Calculated properties

HSE run on Fe2Ni2Re3 in Imm2, No. 44, at 15 GPa finished: density of states within about 0.2 eV of the Fermi energy = 0.478 states/eV per atom, spin polarization near the Fermi level = -1.12 %, maximum local spin moment = 3.028 μB
HSE run on Mo4NbNi in Cmmm, No. 65, on the lattice of NbWMo4 finished: density of states within about 0.2 eV of the Fermi energy = 0.784 states/eV per atom, G_Hill = 58.45 GPa, Hill-averaged Young's modulus = 159.4 GPa, ν (Hill average) = 0.363, polycrystalline longitudinal elastic wave velocity v_l = 5.391 km s⁻¹, polycrystalline transverse sound velocity = 2.497 km s⁻¹
r2SCAN+D3(BJ) run on Ge3SSe3Te2 in P3m1, -3.6% biaxial strain in the (0001) plane, other dimensions held finished: density of states within about 0.2 eV of the Fermi energy = 0.454 states/eV per atom, E_strain = 26.19 meV per atom, average in-plane stress (tensile positive) = -5.348 GPa
optB86b-vdW run on WTaSiGe3 in C2 finished: density of states within about 0.2 eV of the Fermi energy = 0.439 states/eV per atom